{"compound": "Cs3Ce3ThSe8", "space_group": "No. 166", "method": "r²SCAN+rVV10", "distance to the next valence band of its spin [eV]": 0.00, "distance to the valence top of the other spin [eV]": 0.02}
{"compound": "Zr4Ni3Pt", "space_group": "No. 25", "method": "DFT (r2SCAN)", "plasma frequency [eV]": 3.50, "rms Fermi velocity [×10⁵ m/s]": 4.14, "resistivity times mean free path [×10⁻¹⁶ Ω m²]": 17.4, "lowest plasma frequency [eV]": 3.11, "highest plasma frequency [eV]": 4.14, "resistivity times mean free path along best axis [×10⁻¹⁶ Ω m²]": 12.4}
{"compound": "RbPbInCl6", "space_group": "P-31c", "method": "r²SCAN+rVV10 shifted to the HSE06 gap", "onset of direct absorption at 1 per μm [eV]": 4.86, "computed onset above band gap [eV]": 0.16, "onset of direct absorption at 10 per μm [eV]": 4.91, "direct absorption at 589 nm [per μm]": 0.00, "efficiency of an ideal solar cell 0.5 μm thick by direct absorption [%]": 0.0}
{"compound": "CoNi6Al", "space_group": "No. 123", "method": "DFT (r2SCAN)", "magnetisation [T]": 0.72, "spin polarisation at Fermi level [%]": -63}